DFT results

| formula | space group | case | functional | remark | result | experiment |
|---|---|---|---|---|---|---|
| B2 CoFe | Pm-3m | (110) surface, 6.0 Å film | DFT (PBE) | - | electronic density of states near the Fermi level (within about 0.2 eV) 0.788 states/eV per atom; spin polarization around the Fermi energy -53.11 %; maximum atom-resolved spin moment 2.869 μ_B | - |
| (100) LiBGeO4 surface | No. 82 | 11.3 Å thin film | DFT (PBEsol) | - | surface energy γ 1.50 J/m^2 | - |
| ThRu3B2 | No. 191 | point defect V(Ru)[0], 36 atoms per supercell, pure elements as reference | DFT (PBEsol) | - | formation energy E_f 2.57 eV | - |
| Hf2Ti3CN4 | No. 166 | point defect Hf(Ti)[0] (site 1 of 2), 40-atom supercell | r2SCAN meta-GGA | - | mean radial displacement of the defect's first coordination shell (positive outward) 0.036 angstrom; maximum atomic displacement in the host lattice 0.060 angstrom | - |
| RuP | Pnma | - | r2SCAN meta-GGA | - | electronic density of states near the Fermi level (within about 0.2 eV) 0.493 states/eV per atom | - |
| Li4AgCuSb2 | R3m | (11-20) surface, 4.6 Å film | DFT (PBE) | - | calculated minimum direct energy gap 0.375 eV | - |
| MoSSe | P63mc | sheet, 5 layers | PBE+D3(BJ) | - | energy of cleavage 0.67 J/m^2 | - |
| (010) SnPbSi3CGe4 surface | No. 8 | 3.9 Å thin film | PW91 | doubtful: it includes the strain energy of another functional's geometry | surface energy γ 0.54 J/m^2 | - |
| ZrMoS4 | No. 187 | - | PBE+D3(BJ) | doubtful | electronic density of states near the Fermi level (within about 0.4 eV) 0.188 states/eV per atom | - |
| HfZrO4 | P-4m2 | neutral Hf vacancy, 24-atom cell | HSE06@PBE | - | calculated largest energy gap near the Fermi level 3.161 eV; calculated E_LUMO − E_HOMO 1.501 eV; cell spin magnetic moment 4 μ_B; maximum atom-resolved spin moment 0.411 μ_B | - |
| alpha-beryllium bromide | - | point defect B(Be), 25% B substitution | PBE+D3(BJ) | - | cell spin magnetic moment 1 μ_B | - |
| ZrSn2S6 | C2/m | sheet, 1 layer | rev-vdW-DF2 | - | energy of cleavage 0.29 J/m^2 | - |
| La-123 (La-123) | - | - | DFT (PBEsol) | - | unit-cell parameter a 3.863 angstrom; lattice parameter b 3.907 angstrom; c 11.66 angstrom | a = 3.923, c = 11.782 Å (La-123 structure, X-ray diffraction, on the paper's own axes) |
| Na9Cd2Ag16 | C2/m | middle pair | DFT (PBEsol) | doubtful | binding energy Eb of the defect pair (negative for attraction) -0.016 eV | - |
| Mg2HgSeTe2 | No. 119 | point defect Bi(Hg), 1 in every 5 substituted | PET-OMAD-S (machine-learned potential) | - | ΔE_sub 0.83 eV | - |
| CdInAlO4 | No. 160 | point defect Sn(Al), 1 in every 4 substituted | PET-OMAD-S (machine-learned potential) | - | ΔE_sub 3.81 eV | - |
| SiGe3O8 | No. 5 | - | r2SCAN meta-GGA | - | calculated largest energy gap near the Fermi level 4.453 eV; calculated E_LUMO − E_HOMO 4.453 eV | - |
| In3GaO6 | R3 | - | DFT (PBE) | - | calculated bandgap energy 1.42 eV | - |
| Ta3Pb | No. 223 | point defect Zr(Ta), 1 in every 24 substituted | DFT (PBEsol) | - | ΔE_sub -0.28 eV | - |
| CdZnSe2 | No. 156 | - | DFT (PBE) | - | mean atomic volume 26.6 Å³/atom | - |
| (100) rubidium germanium chloride surface | No. 11 | 16.4 Å thin film | PBE+D3(BJ) | - | electron affinity 1.91 eV | - |
| CdHgZnTe3 | Cm | (010) surface, 6.9 Å film | DFT (PBEsol) | - | ionization potential 5.21 eV | - |
| Sn3Ge3Si4 | No. 160 | - | PET-OMAD-S (machine-learned potential) | - | Voigt–Reuss–Hill shear modulus 29.63 GPa; Hill-averaged Young's modulus 76.55 GPa; elastic stiffness c11 106.3 GPa; elastic stiffness c12 40.28 GPa; elastic stiffness c13 35.46 GPa; elastic stiffness c33 116.8 GPa | - |
| ScCu2InO4 | C2/m | under -0.75% of biaxial strain in the (001) plane (on the ordered crystal's own axes) | DFT (PBEsol) | - | unit-cell parameter a 11.47 angstrom; lattice parameter b 3.229 angstrom; c 5.698 angstrom | - |
| W5MoN6 | Pmm2 | - | LAK | - | electronic density of states near the Fermi level (within about 0.4 eV) 0.471 states/eV per atom | - |
| Cs2MgCdBr6 | No. 164 | - | PET-MAD-S 1.6+D3(BJ) (machine-learned potential) | - | Voigt–Reuss–Hill shear modulus 6.05 GPa; Hill-averaged Young's modulus 16.17 GPa; maximum zone-centre phonon frequency ω_max of the modelled cell 273.5 cm-1; enthalpy of mixing ΔH_mix from the P63/mmc end members CsCdBr3 and CsMgBr3 1.957 meV atom⁻¹; Voigt-Reuss-Hill Poisson ratio ν_VRH 0.336 | - |
| tungsten dioxide | - | (110)-oriented slab, around 10 Å in thickness | DFT (PBEsol) | - | electronic density of states near the Fermi level (within about 0.2 eV) 0.353 states/eV per atom | - |
| gallium phosphide | - | point defect V(Ga)[0], 32-atom supercell | LAK | doubtful: the moment doesn't fit the electron count, so bands are partly filled on this k-mesh | calculated largest energy gap near the Fermi level 1.831 eV; calculated E_LUMO − E_HOMO 0.000 eV | undoped GaP (F-43m): band gap = 2.26 eV (approximate) |
| YSc2In2N5 | No. 12 | - | r2SCAN meta-GGA | - | direction-averaged hole mass mh (harmonic mean) 0.680 m_0 | - |
| HfTi3N2 | Amm2 | (010) surface, 6.9 Å film | r2SCAN meta-GGA | - | mean NN distance 2.063 angstrom; film thickness measured between the outermost atomic centers 6.034 angstrom; minimum nearest-neighbour distance 1.989 angstrom | - |
| zinc chloride | No. 166 | two-dimensional crystal, 4 monolayers | DFT-LDA | - | calculated bandgap energy 3.99 eV | - |
| Mg2CdZn2S5 | No. 160 | - | DFT (PBEsol) | - | me* 0.19 m_0 | - |